Calculated properties

polar orthorhombic (Pca21) HfO2 with Al on 6.25% of the cation sites and Nb on 6.25% of the cation sites, stress-free, one quasi-random Hf28Al2Nb2O64 cell by DFT-LDA (remark: not checked against measurements) => theoretical bandgap energy (counting any defect levels) 3.18 eV
antipolar Pbca-Hf0.5Zr0.5O2 with 6.25% of the host cations replaced by scandium and 1.56% of the oxygen sites left vacant to compensate, epitaxially strained to the (111) plane of the polar phase at 0% biaxial strain, in its own lowest-energy orientation, single Hf15Zr15Sc2O63 SQS by HSE06 on r2SCAN+rVV10 geometries (remark: not checked against measurements) => theoretical bandgap energy (counting any defect levels) 5.14 eV
monoclinic (P21/c) Hf0.5Zr0.5O2 with Ti on 6.25% of the cation sites, clamped to the polar phase's (001) plane at -1% biaxial strain, in its own lowest orientation, one quasi-random Hf15Zr15Ti2O64 cell by HSE06 on r2SCAN+rVV10 geometries (remark: not checked against measurements) => theoretical bandgap energy (counting any defect levels) 4.78 eV
polar orthorhombic (Pca21) HfO2 with Ce on 6.25% of the cation sites, with the dopants filling adjacent cation planes in turn, normal to the polar phase's b axis, stress-free, Hf30Ce2O64 cell by r2SCAN+rVV10 (remark: not checked against measurements) => theoretical bandgap energy (counting any defect levels) 2.42 eV
polar orthorhombic (Pca21) HfO2 with Ti on 6.25% of the cation sites, fully relaxed Hf30Ti2O64 supercell, one special quasi-random structure by HSE06 on r2SCAN+rVV10 geometries (remark: not checked against measurements) => theoretical bandgap energy (counting any defect levels) 4.68 eV
Mg-doped rocksalt Al0.67Sc0.33N with 18.8% cation substitution and charge-compensating vacancies on 6.25% of the nitrogen sites, fully relaxed Al23Sc16Mg9N45 supercell, one special quasi-random structure by HSE06 on r2SCAN+rVV10 geometries (remark: this method missed its lab check) => theoretical bandgap energy (counting any defect levels) 1.87 eV
wz-GaN:Li,Hf with 8.33% Li and 16.7% Hf as percentages of all cation sites, fully relaxed Ga36Hf8Li4N48 supercell, one special quasi-random structure by DFT-LDA (remark: the same calculation in HSE06 missed its lab check) => theoretical bandgap energy (counting any defect levels) 1.30 eV
polar orthorhombic (Pca21) Hf0.5Zr0.5O2 with Ni on 9.38% of the cation sites and compensating vacancies on 4.69% of the O sites, stress-free, one quasi-random Zr15Hf14Ni3O61 cell, uniform polarization reversal through the tetragonal structure by HSE06 on r2SCAN+rVV10 geometries => theoretical bandgap energy (at the transition state) 3.90 eV